First-principles data

Task: estimate the HSE06 on r²SCAN geometries result for a Zn atom (bonded to 3 O; to 4 O without the defect; 2.44 Å from the defect) at an O vacancy (charge +2; the missing O was bonded to 1 In, 1 Ga and 2 Zn; nearest metals In at 2.2 Å, Ga at 2.4 Å, Zn at 2.4 Å, Zn at 2.5 Å and In at 3.6 Å) in a-InGaZnO₄ (cooling rate 270 K/ps) (remark: such values missed their lab check; a learned potential made the glass).
Answer: C_Q(⁶⁷Zn) 53.0 MHz